First-principles data

Task: estimate the HSE06 on r2SCAN geometries result for a Ga atom (neighbours O at 1.80, 1.82, 1.91 and 2.06 Å; H at 1.94 Å; nearest metal Ga at 2.85 Å; 1.85 Å from the defect) at an O vacancy holding two H (charge +1; as H2; the missing O was bonded to 4 Ga; nearest metals Ga at 1.9 Å, Ga at 2.2 Å, Ga at 2.3 Å, Ga at 2.3 Å and Ga at 3.3 Å) in amorphous In-Ga oxide (In:Ga = 1:2) (remark: not checked against measurements; a learned potential made the glass; this method's Ga and In couplings were 30 to 70% too small in two measured radicals; the isotropic part lacks core polarization; this form is never the stable one in HSE06).
Answer: isotropic hyperfine coupling a_iso of gallium-69 165 MHz, principal ⁶⁹Ga hyperfine coupling constant of smallest magnitude 148 MHz, intermediate-magnitude ⁶⁹Ga A-tensor principal component 148 MHz and principal value of A(⁶⁹Ga) with the largest magnitude 201 MHz